formula  case  functional  remark  result
a shorted capacitor of polar (Pca21) HfO2 (111) between Rh(111) electrodes  6 cation planes thick, fcc Rh strained to fit the film, abrupt single-domain model, polarization counted from cubic fluorite  LDA on r2SCAN+rVV10 geometries  the same calculation in HSE06 missed its lab check  electron Schottky barrier height with polarization pointing away from the interface 1.98 eV; electron barrier height for polarization directed toward the interface 2.06 eV; hole barrier height for polarization directed away from the interface 2.30 eV; p-type Schottky barrier with polarisation pointing towards the interface 2.22 eV
CH-precovered Ir(111) (3.9 CH per nm²) with adsorbed CO  A = 1.03 nm²  rev-vdW-DF2  -  shortest C-Ir distance (adsorbate C, surface Ir) 1.84 angstrom; length of the C–O bond in the adsorbed state 1.16 angstrom